Simulation summary

compound	symmetry	method	result
tetragonal NaLiMoO<sub>4</sub>	P4<sub>1</sub>22, No. 91	r2SCAN	electron self-trapping energy 1.07 eV; depth of the self-trapped electron's level 2.36 eV; depth of the level of an electron self-trapped on Mo 2.36 eV
trigonal Rb<sub>3</sub>NaW<sub>2</sub>O<sub>8</sub>	P-3m1, No. 164	r2SCAN	electron self-trapping energy 1.21 eV; depth of the self-trapped electron's level 2.80 eV; depth of the level of an electron self-trapped on W 2.80 eV
tetragonal RbNaMoO<sub>4</sub>	I-4, No. 82	r2SCAN	electron self-trapping energy 0.94 eV; depth of the self-trapped electron's level 2.17 eV; depth of the level of an electron self-trapped on Mo 2.17 eV
triclinic Cs<sub>4</sub>Mo<sub>3</sub>O<sub>10</sub>(OH)<sub>2</sub>	P1, No. 1	r2SCAN	electron self-trapping energy 1.71 eV; depth of the self-trapped electron's level 3.78 eV; depth of the level of an electron self-trapped on Mo 3.78 eV
monoclinic AlWO<sub>4</sub>F	C2/c, No. 15	r2SCAN	electron self-trapping energy 0.78 eV; depth of the self-trapped electron's level 1.96 eV; depth of the level of an electron self-trapped on W 1.96 eV
NaCaVO4	Cmcm	r2SCAN	electron self-trapping energy 0.87 eV; depth of the self-trapped electron's level 1.99 eV
BiMgVO5	P21/c	r2SCAN	electron self-trapping energy 0.78 eV; depth of the self-trapped electron's level 1.81 eV; depth of the level of an electron self-trapped on V 1.81 eV
beta-lithium metatitanate	C2/c, No. 15	r2SCAN	electron self-trapping energy 0.70 eV; depth of the self-trapped electron's level 1.81 eV; depth of the level of an electron self-trapped on Ti 1.81 eV
phenacite-type lithium tungstate	-	r2SCAN	electron self-trapping energy 1.08 eV; depth of the self-trapped electron's level 2.41 eV; depth of the level of an electron self-trapped on W 2.41 eV
triclinic K<sub>4</sub>Mo<sub>3</sub>O<sub>10</sub>(OH)<sub>2</sub>	P1, No. 1	r2SCAN	electron self-trapping energy 1.82 eV; depth of the self-trapped electron's level 3.56 eV; depth of the level of an electron self-trapped on Mo 3.56 eV
monoclinic Na<sub>5</sub>(N<sub>3</sub>)Cl<sub>4</sub>	C2/m, No. 12	r2SCAN	electron self-trapping energy 1.80 eV; depth of the self-trapped electron's level 4.31 eV
trigonal Ti(SO<sub>3</sub>)(SO<sub>4</sub>)	P3, No. 143	r²SCAN+rVV10	electron self-trapping energy 0.66 eV; depth of the self-trapped electron's level 1.56 eV
monoclinic Na<sub>3</sub>InV<sub>2</sub>O<sub>8</sub>	C2/m, No. 12	r2SCAN	electron self-trapping energy 0.69 eV; depth of the self-trapped electron's level 1.79 eV
RbVO3	Pbcm	r2SCAN	electron self-trapping energy 0.63 eV; depth of the self-trapped electron's level 1.55 eV; depth of the level of an electron self-trapped on V 1.55 eV
alpha-sodium metavanadate	-	r2SCAN	electron self-trapping energy 0.69 eV; depth of the self-trapped electron's level 1.61 eV; depth of the level of an electron self-trapped on V 1.61 eV
Cs2BaW2O8	C2/c	r2SCAN	electron self-trapping energy 1.22 eV; depth of the self-trapped electron's level 2.77 eV; depth of the level of an electron self-trapped on W 2.77 eV